According to rev-vdW-DF2, CCCCC on the Si-terminated IrSi(011) surface (axes b < a < c) (remark: this method missed its lab check) has a formation energy (against CH4(g) and H2(g)) of 10.24 eV.

At the r²SCAN+rVV10//rev-vdW-DF2 level, MoCl adsorbed on Si-terminated tetragonal MoSi2(112) precovered with 12.1 O per nm² (1.24 nm² cell) (remark: the same calculation in rev-vdW-DF2 missed its lab check on clean surfaces; the surface itself rearranges; the layer rearranges into a higher form than its reference, and a lower one may exist; an adsorbed atom has sunk below the surface; the layer has a lower arrangement that the search missed; may include a further rebuilding of the surface) shows a formation energy (against Mo(s), HCl(g) and H2(g)) of 0.62 eV and a change in adsorption energy from the clean surface (positive if weaker) of 2.21 eV.

At the r²SCAN+rVV10//rev-vdW-DF2 level, Ru(OH) adsorbed on Ru(10-15) (remark: the same calculation in rev-vdW-DF2 missed its lab check) shows a formation energy (against Ru(s), H2O(g) and H2(g)) of -0.69 eV.

At the optB88-vdW//rev-vdW-DF2 level, Co/Si-terminated CoSi(100) with adsorbed CH2N (remark: the same calculation in rev-vdW-DF2 missed its lab check) shows a formation energy (against CH4(g), NH3(g) and H2(g)) of 1.13 eV.

At the HISS level, interstitial N2 in a-InGaZnO with In:Ga:Zn = 10:1:1 (EF = EC, N2 gas reference, site bordering a void, molecular N2 for q = 0, one N without metal bonds, the other with N–Zn bond length 2.32 Å) (remark: a learned potential made the glass; not checked against measurements; without dispersion; one site in one model) shows a formation energy (charge 0) of 1.90 eV.

At the RPBE//rev-vdW-DF2 level, WBr adsorbate on the silicon-terminated (112) face of tetragonal-phase WSi2 (remark: the same calculation in rev-vdW-DF2 missed its lab check) shows a formation energy (against W(s), HBr(g) and H2(g)) of -1.05 eV.

At the HISS level, F on O's site in amorphous In-Ga-Zn oxide (In:Ga:Zn = 1:2:1) (at an O site originally bonded to Ga at 1.82 Å, Ga at 1.90 Å, In at 2.20 Å, Fermi level at the conduction band minimum, against ½F2 and ½O2) (remark: a learned potential made the glass; not checked against measurements; one site in one model; the ion has left its site, so it's more like an interstitial near a neutral vacancy) shows a formation energy (charge -1) of 0.42 eV.

At the HSE level, nitrogen incorporated in place of oxygen in an amorphous In-Zn-O network (In-to-Zn ratio of 2 to 1) (O site, d(In–O) = 2.04, 2.05, 2.11 Å in the defect-free cell, EF = E_CBM, chemical potentials from ½N2 and ½O2) (remark: a learned potential made the glass; not checked against measurements, and a related check on crystals missed; one site in one model; includes a lasting rearrangement of the glass) shows a formation energy (charge +1) of 5.43 eV.